First-principles data

NaCrO<sub>2</sub> (sodium chromium oxide) (No. 12), +3% strain applied along the [001] axis
functional: MACE-MPA-0 (machine-learned potential)
E<sub>strain</sub>: 5.092 meV per atom
σ<sub>uniaxial</sub> (tensile > 0): 4.585 GPa

KMgH3 (Pm-3m), +0.75% biaxial strain in the (001) plane
functional: r2SCAN
E<sub>strain</sub>: 0.256 meV per atom
mean biaxial stress (tension positive): 0.598 GPa

BiSb<sub>3</sub>Te<sub>6</sub> (No. 8), biaxial ε<sub>∥</sub> = +1%, (001) plane
functional: PBE+D3(BJ)
E<sub>strain</sub>: 0.916 meV per atom
mean biaxial stress (tension positive): 0.444 GPa

Li<sub>2</sub>La<sub>2</sub>Ti<sub>3</sub>O<sub>10</sub> (No. 139), biaxial ε<sub>∥</sub> = +2%, (110) plane
functional: PBEsol
E<sub>strain</sub>: 6.284 meV per atom
mean biaxial stress (tension positive): 4.673 GPa

AgIn<sub>2</sub>Sn<sub>2</sub> (No. 139), -1% strain applied along the [110] axis
functional: PBEsol
remark: doubtful
E<sub>strain</sub>: 0.336 meV per atom

hcp Al (P63/mmc), +1% biaxial strain in the (0001) plane, other dimensions held
functional: PET-OMat-S (machine-learned potential)
E<sub>strain</sub>: 2.007 meV per atom
mean biaxial stress (tension positive): 1.897 GPa

HfO2 (P42/nmc), -3% biaxial strain in the (001) plane
functional: PW91
E<sub>strain</sub>: 37.52 meV per atom
mean biaxial stress (tension positive): -18.43 GPa

rutile (titanium(IV) oxide), +2% strain applied along the [001] axis
functional: GFN1-xTB (tight binding)
E<sub>strain</sub>: 2.731 meV per atom
σ<sub>uniaxial</sub> (tensile > 0): 4.612 GPa